[r2SCAN+D3(BJ)+SOC] HgNa3F6 (space group R3), In(Hg) center, 1 in 4 (remark: doubtful: the average over energy may be far from the value at the Fermi level itself, and can even change the other way): density of states within about 0.4 eV of the Fermi level = 0.415 states/eV per atom